DFT results

amorphous indium-gallium oxide (2:1 In:Ga), In atom (bonded to 4 O; 3.56 Å from the defect) at an O vacancy with one H 2.6 Å away (charge -1; as H on metal; the missing O was bonded to 3 In and 1 Ga; the metals nearest to the vacant site are In at 1.7 Å, Ga at 2.2 Å, In at 2.2 Å, Ga at 2.5 Å and Ga at 3.5 Å) by LAK on r2SCAN geometries (remark: such values missed their lab check, which had only other elements; a learned potential made the glass; metals trap two of the electrons, and in HSE06 such forms are almost never as stable as charge +1) => quadrupole coupling constant C_Q of ¹¹⁵In 92 MHz
amorphous indium-zinc oxide (5:1 In:Zn), In atom (bonded to 6 O at 2.03 to 2.55 Å), defect-free, quenched sample 3 by r2SCAN with semicore states (remark: such values missed their lab check, which had only other elements; a learned potential made the glass) => quadrupole coupling constant C_Q of ¹¹⁵In -253 MHz
amorphous indium-zinc oxide (2:1 In:Zn), In atom (bonded to 6 O; 2.81 Å from the defect) at an O vacancy holding two H (charge +2; as one H on metal and a hydroxyl; the missing O was bonded to 1 In and 2 Zn; nearest metals Zn at 1.7 Å, In at 2.1 Å, Zn at 2.5 Å, In at 3.4 Å and In at 3.5 Å) by LAK on r2SCAN geometries (remark: such values missed their lab check, which had only other elements; a learned potential made the glass) => quadrupole coupling constant C_Q of ¹¹⁵In 166 MHz
amorphous InGaZnO_x (In/Ga/Zn molar ratio 3/2/1), In atom (bonded to 6 O at 2.09 to 2.36 Å) (the higher in coupling of 2 such), defect-free, quenched sample 5 by r2SCAN with semicore states (remark: such values missed their lab check, which had only other elements; a learned potential made the glass) => quadrupole coupling constant C_Q of ¹¹⁵In -221 MHz